We ran VASP (PBEsol, Makov-Payne) on threefold oxygen vacancy next to the dopant in Sr-doped HfO2 at Δμ(O) = −4.5 eV (remark: Fermi level 2 eV below the conduction edge) and found that its defect formation energy (DFE) is 2.56 eV.